Computed values

Task: estimate the r²SCAN+rVV10 result for a ferroelectric o-phase (Pca21) Hf0.5Zr0.5O2 (001) layer between two grounded O-terminated IrO2 (100) contacts (8 cation planes thick, ordered alloy, rutile IrO2 strained to fit the film, abrupt single-domain model, polarization counted from cubic fluorite, with 1 O removed for each outermost cation at its top interface, polarized away from the top interface, at the interface that the polarization points away from) (remark: not checked against measurements; an electrode reconstructed).
Answer: 2D density of Hf(film)···O(electrode) close contacts 7.6 per nm², shortest distance from a film hafnium atom to an electrode oxygen atom 2.01 Å, average Hf(film)–O(electrode) bond length 2.19 Å, 2D density of Zr(film)···O(electrode) close contacts 6.3 per nm², shortest distance from a film zirconium atom to an electrode oxygen atom 2.06 Å and average Zr(film)–O(electrode) bond length 2.12 Å